Computed values

HSE03 gives a (110) slab of Ni2Ge3O8 (space group C2/m) (film thickness 9.8 Å) a calculated band gap of 3.33 eV. r2SCAN+rVV10 predicts that W4S3Te5 (space group Cm) has a density of 8.755 g/cm³, a mean distance to the nearest neighbour of 2.538 Å, a lattice constant a of 28.38 Å, a lattice constant b of 3.400 Å, a lattice constant c of 5.871 Å and a β of the conventional cell of 100.4 °. HSEsol gives a (010) slab of Zr2IrPtSi2 (space group Pmn2_1) (film thickness 13.1 Å) a calculated band gap of 0.00 eV. DFT-LDA gives the point defect Br_O in CdO (space group Fm-3m) (site fraction 1/16) a density of states within about 0.4 eV of the Fermi level of 0.039 states/eV per atom. DFT-LDA gives RbMgBiCl6 (space group P312) a calculated widest gap near the Fermi level of 3.764 eV and a calculated gap between filled and empty levels of 3.764 eV. HSE06 hybrid DFT gives the point defect V_Sb[0] in Ca2Pd3Sb2 (space group C2/m) (28-atom supercell) a density of states within about 0.4 eV of the Fermi level of 0.290 states/eV per atom. r2SCAN+SOC gives a (110) slab of ZrAgZn2 (space group Fm-3m) (film thickness 11.3 Å) a density of states within about 0.2 eV of the Fermi level of 0.523 states/eV per atom. MS2 gives CdMg3S3Se (space group Amm2) an energy of formation of -1.28 eV/atom.